First-principles data

With r2SCAN, we obtain for barium samarium tungsten oxide (Ba3Sm2WO9) (Immm) a high-frequency dielectric constant ε∞ (r2SCAN) of 4.34.
Calculations on Cu3SI (P21) with r2SCAN yield a high-frequency dielectric constant ε∞ (r2SCAN) of 7.68.
With r2SCAN, we obtain for AuAsO4 (C2/c) a high-frequency dielectric constant ε∞ (r2SCAN) of 3.97.
Calculations on In3PTe3 (Pmn21) with r2SCAN yield a high-frequency dielectric constant ε∞ (r2SCAN) of 9.79.